Simulation summary

formula; case; functional; remark; result
Ga vacancy near the HfO₂/GaAs(110) interface; at 1.1 Å into GaAs off interface 2, the GaAs (110) lower face bordering HfO₂, with bonds to 3 As and 1 O; hybrid DFT (HSE06); "one site in one model; one charge is only metastable; the defect moves or rebonds away from this site; this method missed its lab check; includes rebonding"; "ET,vert(+1→0) − EV(GaAs) 0.76 eV; reorganisation energy released in charge state 0 after vertical charge transition from +1 0.82 eV; mass-weighted displacement ΔQ between charge states +1 and 0 10.7 amu^½ Å"
As-site Ga near the Al₂O₃/GaAs(001) interface with arsenic-terminated GaAs; 9.4 Å into the GaAs from interface 2, the lower As-terminated (001) face of GaAs against Al2O3, at a site bonded to 4 Ga; hybrid DFT (HSE06); "one site in one model; not converged with the cell's size; this method missed its lab check; includes rebonding"; "ET,vert(0→-1) − EV(GaAs) 0.85 eV; reorganisation energy released in charge state -1 after vertical charge transition from 0 0.44 eV; ET,vert(-1→0) − EV(GaAs) 0.20 eV; reorganisation energy released in charge state 0 after vertical charge transition from -1 0.20 eV; mass-weighted displacement ΔQ between charge states 0 and -1 4.0 amu^½ Å"
As vacancy near the heterointerface of Al₀.₂₅Ga₀.₇₅As grown pseudomorphically on GaAs(001); 6.4 Å into the GaAs from interface 1, site bonded to 4 Ga; hybrid DFT (HSE06); "one site in one model; a metastable level; this method missed its lab check; includes rebonding"; "ET,vert(0→-1) − EV(GaAs) 1.09 eV; reorganisation energy released in charge state -1 after vertical charge transition from 0 0.49 eV; ET,vert(-1→0) − EV(GaAs) 0.12 eV; reorganisation energy released in charge state 0 after vertical charge transition from -1 0.48 eV; mass-weighted displacement ΔQ between charge states 0 and -1 11.7 amu^½ Å"